Calculated properties

* InGaZnO₄ (R3m) containing 1.4×10²¹ cm⁻³ of As_In defects (11.1% of In sites), crystal with Ga and Zn in separate layers, periodic array of neutral dopants, at the undoped r2SCAN lattice, site symmetry m, no spin-orbit coupling: TASK on r²SCAN geometries (remark: not checked against measurements; another form is close in energy, and other methods may prefer it; one dopant per cell can't show mixed charge states) number of free carriers per dopant in the host's bands 0.00
* adsorbate-free Mo (110) facet, C atom (in C14H20HfO; bonded to H and 2 C, and to 2 Mo of the surface; one of 3 alike) of reacted Hf(MeCp)2Me(OMe) (rearranged), coverage 0.65 per nm²: r²SCAN+rVV10 (remark: other products may be lower) bond length C-H 1.09 Å, shortest bond length C-C 1.47 Å, longest bond length C-C 1.49 Å, shortest bond length C-Mo (to the surface) 2.35 Å, longest bond length C-Mo (to the surface) 2.48 Å, height above the adsorbate-free surface's top heavy atom 2.1 Å